Computed values

| Crystal | Symmetry | System | Functional | Result |
|---|---|---|---|---|
| barium ruthenium niobium oxide Ba2RuNbO6 | P4/mmm, No. 123 | -1.5% biaxial strain parallel to (110) | PBEsol | average DOS within approximately ±0.2 eV of the Fermi level 0.326 states/eV per atom; spin polarization near the Fermi level -16.64 %; largest local spin magnetic moment μ_spin 0.564 μ_B; strain energy Es 6.979 meV atom⁻¹; mean biaxial stress (tension positive) -5.548 GPa |
| ordered Hf0.4Zr0.6N | R-3m, No. 166 | +3% biaxial strain parallel to (0001) | PBEsol | average DOS within approximately ±0.2 eV of the Fermi level 0.330 states/eV per atom |
| ordered W0.5Mo0.5N | Pmm2, No. 25 | ε = +1.5% along [100], all other strain components zero | PBE | average DOS within approximately ±0.2 eV of the Fermi level 0.546 states/eV per atom; mean Fermi speed 5.219 10⁵ m/s; strain energy Es 4.258 meV atom⁻¹; stress along the uniaxial loading direction (positive for tension) 8.834 GPa |
| TaNbC2 | Pmm2 | on the lattice of TaNbN2 | SCAN | average DOS within approximately ±0.2 eV of the Fermi level 0.668 states/eV per atom; mean Fermi speed 4.257 10⁵ m/s |